Calculated properties

Compound & Space group & Case & Functional & Remark & Result \\
\hline
Hf$_2$Ta$_3$Nb$_2$C$_7$ & I4mm & N$_\text{C}$ defect (site 6 of 7), x_N = 7.14% & DFT-r2SCAN & - & lattice parameter a 3.187 angstrom; length of lattice vector c 31.62 angstrom; mean distance between the dopant and its 6 nearest neighbours 2.288 angstrom; ΔV$_{atom}$/V$_{atom}$ -0.296 % \\
BaRh2In9 & P6/mmm & Pd substituting for Rh, 1 in 4 & r2SCAN+SOC & - & energy of substitution 0.4 eV \\
Cs$_4$RhO$_4$ & I4/m & N$_\text{O}$ defect, substituted fraction x = 1/16 & DFT-PBEsol & not the ground state & total spin magnetic moment of the cell 9 μ_B; maximum site-projected spin moment 1.362 μ_B \\
BaIr & R-3m & - & HSEsol & - & magnetic moment per atom 0.4 Bohr magnetons per atom \\
Cu$_2$ZnSiSe$_2$Te$_2$ & Fmm2 & - & sX-LDA & - & calculated largest eigenvalue gap in the neighborhood of the Fermi level 0.772 eV; calculated occupied-unoccupied gap 0.772 eV \\
La$_2$PtGa (010) surface & P2$_1$/m & 13.0 Å thin film & DFT (LDA) & doubtful: it includes the strain energy of another functional's geometry & surface formation energy 1.1 J m-2 \\
BeZn$_4$S$_3$Te$_2$ (11$\bar{2}$0) surface & R3m & 7.9 Å thin film & DFT-HSE06 & - & calculated E$_g$ 2.8 eV \\
IrCoNiAl$_3$ & Amm2 & neutral v$_\text{Co}$ defect, 24-atom cell, μ$_i$ = μ$_i$(pure element) & PET-OMat-S (machine-learned potential) & - & formation energy E$_f$ 0.8 eV \\
Li4Tl2ICl5 & I-42m & - & MACE-MPA-0 (machine-learned potential) & - & ΔE$_f$ -1.5 eV per atom \\
Ti$_6$VCrMn$_8$ & I4/mmm & - & DFT (LDA) & doubtful: it includes the strain energy of another functional's geometry & ΔE$_f$ -0.3 eV per atom \\
Ni$_2$Si (100) surface & P4/nmm & 11.9 Å thin film & DFT (LDA) & doubtful: it includes the strain energy of another functional's geometry & surface formation energy 2.2 J m-2 \\
Mg$_2$La$_3$Ag & C2/m & Y$_\text{La}$ defect (next to 4 Ag, 6 La and 4 Mg), substituted fraction x = 1/12 & r2SCAN+SOC & - & density of states within about 0.4 eV of the Fermi energy 0.960 states/eV per atom \\